gaseous SiH2ClI, name: chloroiodosilane | CCSD(T)//ωB97X-D3(BJ) | vertical ionization energy: 9.97 eV | adiabatic ionization energy: 9.73 eV
gaseous LaS, name: lanthanum monosulfide | r2SCAN-D4//ωB97X-D3(BJ) (remark: not checked against measurements) | vertical ionization energy: 5.56 eV | adiabatic ionization energy: 5.52 eV | vertical electron affinity: 1.06 eV | adiabatic electron affinity: 1.08 eV | anion vertical detachment energy: 1.09 eV
gaseous GeH3Me, name: methylgermane | PBE0-D3(BJ)//ωB97X-D3(BJ) (remark: not checked against measurements) | vertical ionization energy: 11.14 eV | adiabatic ionization energy (the cation is in loosely held pieces): 9.62 eV
gaseous Mo(NCMe)2, name: bis(acetonitrile)molybdenum | r2SCAN-D4//ωB97X-D3(BJ) (remark: not checked against measurements; an electronic state is unsure) | vertical ionization energy: 3.93 eV | adiabatic ionization energy: 3.96 eV | adiabatic electron affinity: 1.05 eV
gaseous MoMe, name: methylmolybdenum | PBE0-D3(BJ)//ωB97X-D3(BJ) (remark: not checked against measurements) | vertical ionization energy: 7.38 eV | adiabatic ionization energy: 7.35 eV | vertical electron affinity: 0.33 eV | adiabatic electron affinity: 0.36 eV | anion vertical detachment energy: 0.34 eV
gaseous SiCpH2, name: (cyclopentadienyl)dihydridosilicon | B2GP-PLYP-D3(BJ)//ωB97X-D3(BJ) (remark: not checked against measurements) | vertical ionization energy: 7.48 eV | adiabatic ionization energy: 6.06 eV | vertical electron affinity: 0.83 eV | adiabatic electron affinity (the anion is rearranged): 1.53 eV | anion vertical detachment energy (the anion is rearranged): 2.25 eV
gaseous AlMe(NCO), name: (isocyanato)(methyl)aluminium | ωB97M-V//ωB97X-D3(BJ) (remark: not checked against measurements) | vertical ionization energy: 7.60 eV | adiabatic ionization energy: 6.68 eV | vertical electron affinity: 1.20 eV | adiabatic electron affinity: 1.62 eV | anion vertical detachment energy: 1.93 eV
gaseous Zn(CH2Ph)Cl, name: (benzyl)chlorozinc | B2GP-PLYP-D3(BJ)//ωB97X-D3(BJ) | vertical ionization energy: 8.53 eV